Simulation summary

According to GGA-PBE, zincblende CdSe (+0.75% biaxial strain in the (111) plane) has a theoretical E_g^dir of 0.540 eV. When unstrained CdSe (sphalerite, F-43m) is measured, the band gap is 1.7 eV (300 K, direct).
At the GGA-PBEsol level, GeO6Si2 (C222) (+3% biaxial strain in the (010) plane) shows a longest Si–neighbour distance in the first coordination sphere of 1.634 Å and a strain along the (010) plane normal of -3.751 %.
According to optB88-vdW, a 2D sheet of GeSe (-1.6% uniaxial strain in its plane, at right angles to a shortest lattice vector) (remark: doubtful) has an E_vac − E_CBM of 4.08 eV.
At the GGA-PBEsol level, AsCs2SeY (P-6m2) shows a lowest q = 0 optical phonon frequency ν_opt (minus sign if imaginary) of -51.66 cm⁻¹.